Simulation summary

compound  case  method  remark  result
AlHCl* → AlCl* + H* on Al/Cu-terminated η2-CuAl(001) (axes b < c < a)  -  harmonic transition-state theory on r²SCAN+rVV10//rev-vdW-DF2  the same calculation in rev-vdW-DF2 missed its lab check on barriers  base-10 logarithm of the forward reaction rate constant in s⁻¹ at 200 °C 5.1; base-10 logarithm of the forward reaction rate constant in s⁻¹ at 300 °C 6.4; base-10 logarithm of the forward reaction rate constant in s⁻¹ at 400 °C 7.4; log10 of the backward rate constant in site⁻¹ s⁻¹ at 300 °C and unit coverages 9.4
HfO$_{2}$:Sc (Pca2₁, 6.25% cation-site substitution, 1.56% of O sites vacant for charge balance)  (111) film at -2% biaxial strain, one quasi-random Hf30Sc2O63 cell, uniform polarization reversal with oxygen crossing the cation planes, through Pbcm  HSE06 on r²SCAN+rVV10 geometries  -  computed band gap (at the transition state) 4.61 eV
the aqueous cleavage of the In-N bond of In(NH2)2(NH3)-NHIn(NH2)2(NH3) (a cluster model of InN) by acid hydrolysis with H3O⁺  3 further explicit waters, etchant at 1 mol/L, hydrolysis  ωB97M-V/C-PCM//B3LYP-D4  this method missed its lab check; includes the metal's uptake of water; the metal may hold too few waters; forms with a further bridge, which can be much lower, were left out  ΔG of the reactant complex vs. separated reactants (25 °C) -333.1 kJ mol⁻¹; transition-state Gibbs energy with respect to the separated reactants (In–N scission, 25 °C) -257.0 kJ mol⁻¹; ΔG of the product complex vs. separated reactants (25 °C) -295.0 kJ mol⁻¹
layered hexagonal (held flat) BeO with Zn on 33.3% of the cation sites  stress-free, one quasi-random Be32Zn16O48 cell  r²SCAN  not checked against measurements  energy relative to the wurtzite phase 243.9 meV per formula unit